First-principles data

Calculations on CH2CH* → C2H2* + H* on the Si-terminated CoSi2(111) surface with r2SCAN+rVV10//rev-vdW-DF2 (remark: the same calculation in rev-vdW-DF2 missed its lab check) yield an E_TS − E_IS, with the adsorbed reactant as initial state of 0.98 eV. Calculations on the loss of the N(CH3)2 ligand from Al(N(CH3)2)(CH3)* to form Al(CH3)* and N(CH3)2* on the Al-terminated (110) surface of Al3Ti with r2SCAN+rVV10//rev-vdW-DF2 (remark: the same calculation in rev-vdW-DF2 missed its lab check) yield an E_TS − E_IS, with the adsorbed reactant as initial state of 0.85 eV. Calculations on breakdown of CCHCHC(C)CC already adsorbed on iridium (211) into CCHCHC(C)C* and adsorbed C with rev-vdW-DF2 (remark: this method missed its lab check) yield an E_TS − E_IS, with the adsorbed reactant as initial state of 1.80 eV. Calculations on CH3C(CH)N(ads) → CH2C(CH)N(ads) + H(ads) on the Mo(111) surface with optB88-vdW//rev-vdW-DF2 (remark: the same calculation in rev-vdW-DF2 missed its lab check) yield an E_TS − E_IS, with the adsorbed reactant as initial state of 1.01 eV. With RPBE//rev-vdW-DF2, we obtain for the reaction CHCHCH* → C2H2* + CH* on Cu(111) an E_TS − E_IS, with the adsorbed reactant as initial state of 1.67 eV. Calculations on the reaction AlH(Cp)* → AlH* + (Cp)* on Al/Co-terminated CoAl(110) with r2SCAN+rVV10//rev-vdW-DF2 (remark: the same calculation in rev-vdW-DF2 missed its lab check; the slab's lower magnetic state isn't used) yield an E_TS − E_IS, with the adsorbed reactant as initial state of 0.89 eV. With rev-vdW-DF2, we obtain for the transformation of surface-bound Mo(NH3)Cl5 into surface-bound Mo(HCl)(NH2)Cl4 on the Mo/N-terminated (001) facet of β-phase Mo2N (remark: this method missed its lab check; only an estimate, as no saddle converged; the top lies below the separated reactants or products) an E_TS − E_IS, with the adsorbed reactant as initial state of 1.06 eV. Calculations on the reaction CH3CH2CH2CH* → CH3CH2CH2C* + H* on Ni(111) with r2SCAN+rVV10//rev-vdW-DF2 (remark: the same calculation in rev-vdW-DF2 missed its lab check) yield an E_TS − E_IS, with the adsorbed reactant as initial state of 0.24 eV. With RPBE//rev-vdW-DF2, we obtain for the reaction Ru(chd)(CO)2* → Ru(chd)(CO)* + CO* on Ru(10-15) (chd: 1,3-cyclohexadiene) (remark: the top lies below the separated reactants or products) an E_TS − E_IS, with the adsorbed reactant as initial state of -0.02 eV. Calculations on NH3* dissociation to NH2* + H* on Si-terminated IrSi(011) (cell axes ordered b < a < c) with optB88-vdW//rev-vdW-DF2 (remark: the same calculation in rev-vdW-DF2 missed its lab check) yield an E_TS − E_IS, with the adsorbed reactant as initial state of 0.77 eV and an apparent activation barrier, referenced to the gas-phase reactant of -0.44 eV. With r2SCAN+rVV10//rev-vdW-DF2, we obtain for the reaction SiH2CH2CHCH2* → CH2CHCH2* + SiH2* on Ni-terminated δ-Ni2Si(100) (axes b < a < c) (remark: the same calculation in rev-vdW-DF2 missed its lab check) an E_TS − E_IS, with the adsorbed reactant as initial state of 1.11 eV. Calculations on CH2OH* → HCHO* + H* on Al/Ni-terminated NiAl(110) with rev-vdW-DF2 (remark: this method missed its lab check) yield an E_TS − E_IS, with the adsorbed reactant as initial state of 0.51 eV.